Computed values

HISS predicts that a W-on-vanadium substitution (9-fold site) in MgV4O10 (magnesium vanadium oxide) (space group Amm2, no. 38) (sublattice concentration 1/12) has a net spin moment of the cell of 7 μB and a largest spin moment on one atom of 0.775 μB.
r²SCAN+rVV10 gives a neutral vacancy on the W sublattice (site 1 of 2) in W2MoVTe8 (tungsten molybdenum vanadium telluride) (space group P3m1, no. 156) (36-atom simulation cell) (remark: doubtful: the moment doesn't fit the electron count, so bands are partly filled on this k-mesh) a net spin moment of the cell of 3.261 μB and a largest spin moment on one atom of 1.231 μB.
rMGGAC gives N substituting for O (4-fold site) in BaSrSe2O8 (space group R-3) (12.5% N) a net spin moment of the cell of 0.999 μB and a largest spin moment on one atom of 0.597 μB.
r2SCAN meta-GGA gives a neutral vacancy on the Rb sublattice (next to 2 Br, 3 Cl and 1 H) in Rb4HCl2Br (space group P2/m, no. 10) (32-atom simulation cell) a net spin moment of the cell of 1 μB.
AM05 gives a P-on-Se substitution in BiSeO (space group I4/mmm, no. 139) (sublattice concentration 1/10) (remark: doubtful: the moment doesn't fit the electron count, so bands are partly filled on this k-mesh) a net spin moment of the cell of 0.640 μB and a largest spin moment on one atom of 0.082 μB.
TASK predicts that a Ta-on-Al substitution in MgAl2O4 (magnesium aluminate) (space group Cmcm, no. 63) (sublattice concentration 1/12) has a net spin moment of the cell of 1.996 μB and a largest spin moment on one atom of 1.408 μB.
DFT (PBEsol) gives an I-on-Cl substitution (site 2 of 3) in K2MnHgCl6 (potassium manganese mercury chloride) (space group P-1, no. 2) (sublattice concentration 1/18) (remark: not the ground state) a net spin moment of the cell of 15 μB and a largest spin moment on one atom of 4.313 μB.
DFT (PBEsol) gives a neutral vacancy on the At sublattice in KAt (potassium astatide) (space group Fm-3m, no. 225) (32-atom simulation cell) (remark: doubtful: the moment doesn't fit the electron count, so bands are partly filled on this k-mesh) a net spin moment of the cell of 0.750 μB and a largest spin moment on one atom of 0.019 μB.
rVV10 predicts that a Ge-on-N substitution (4-fold site) in N2H3I3 (space group P2_1/m, no. 11) (sublattice concentration 1/8) (remark: doubtful: the moment doesn't fit the electron count, so bands are partly filled on this k-mesh) has a net spin moment of the cell of 0.556 μB and a largest spin moment on one atom of 0.129 μB.
N12 predicts that a neutral H interstitial defect in Li2PtF6 (lithium hexafluoroplatinate(IV)) (space group P4_2/mnm, no. 136) (36-atom simulation cell) has a net spin moment of the cell of 1 μB and a largest spin moment on one atom of 0.316 μB.
HLE16 gives a neutral native Lu interstitial in Ra2LuSbO6 (space group Fm-3m, no. 225) (30-atom simulation cell) (remark: doubtful: the moment doesn't fit the electron count, so bands are partly filled on this k-mesh) a net spin moment of the cell of 2 μB and a largest spin moment on one atom of 0.285 μB.
v2-sregTM predicts that a W-on-Ga substitution in tetragonal silver gallium sulfide (sublattice concentration 1/10) has a net spin moment of the cell of 1.034 μB and a largest spin moment on one atom of 0.662 μB.
DFT (PBEsol) gives a Hg-on-In substitution (site 2 of 3) in In3Al5P6As2 (space group Pm, no. 6) (sublattice concentration 1/6) (remark: doubtful) a net spin moment of the cell of 0.191 μB and a largest spin moment on one atom of 0.034 μB.
BEEF-vdW predicts that Ga substituting for V in Ta2VO6 (space group P42/mnm) (1 in 4) (remark: not the ground state; doubtful: the moment doesn't fit the electron count, so bands are partly filled on this k-mesh) has a net spin moment of the cell of 9.33 μB and a largest spin moment on one atom of 2.369 μB.
rVV10 gives a Gd-on-Mo substitution in molybdite (molybdenum trioxide) (25% Gd-doped) a net spin moment of the cell of 6 μB and a largest spin moment on one atom of 6.795 μB.
r2SCAN meta-GGA predicts that an Al-on-Si substitution in Ba3SiO5 (tribarium silicate) (space group P-43m, no. 215) (sublattice concentration 1/4) has a net spin moment of the cell of 1 μB and a largest spin moment on one atom of 0.234 μB.
AK13 predicts that Ni substituting for Zn in zinc-blende ZnSe (space group F-43m) (6.25% Ni) has a net spin moment of the cell of 2 μB and a largest spin moment on one atom of 1.318 μB.
r²SCAN+rVV10 predicts that a Te-on-Sc substitution in thortveitite (scandium disilicate) (sublattice concentration 1/8) has a net spin moment of the cell of 1 μB and a largest spin moment on one atom of 0.291 μB.
DFT (PBEsol) predicts that Ni substituting for Ag (site 2 of 2) in Ba2Ag2Se3 (space group P-1) (1 in 8) has a net spin moment of the cell of 1 μB and a largest spin moment on one atom of 0.752 μB.
r2SCAN meta-GGA gives a Mo-on-Mg substitution in MgCN2 (magnesium cyanamide) (space group R-3m, no. 166) (sublattice concentration 1/13) a net spin moment of the cell of 2 μB.
PBEsol+D3(BJ) predicts that a Li-on-Se substitution (site 1 of 2) in GaSe (gallium selenide) (space group P-6m2, no. 187) (sublattice concentration 1/16) (remark: doubtful: the moment doesn't fit the electron count, so bands are partly filled on this k-mesh) has a net spin moment of the cell of 0.778 μB and a largest spin moment on one atom of 0.057 μB.
GAM gives Ru substituting for Ag in AgAlO2 (space group Pna21) (1 in 8) (remark: doubtful: the moment doesn't fit the electron count, so bands are partly filled on this k-mesh) a net spin moment of the cell of 3.153 μB and a largest spin moment on one atom of 2.699 μB.
r2SCAN meta-GGA predicts that Fe substituting for Bi (7-fold site) in BiNbO4 (space group P-1) (1 in 4) has a net spin moment of the cell of 5 μB and a largest spin moment on one atom of 3.956 μB.
WC gives a neutral Li interstitial defect in monazite-type calcium selenate (24-atom simulation cell) a net spin moment of the cell of 1 μB and a largest spin moment on one atom of 0.318 μB.